C2 Ca1 La4 Sn2 Sr1 [I4/mmm] by rev-vdW-DF2 (remark: doubtful: it includes the strain energy of another functional's geometry) → energy of mixing from CaLa2CSn and SrLa2CSn in the P4/mmm structure 2.578 meV/atom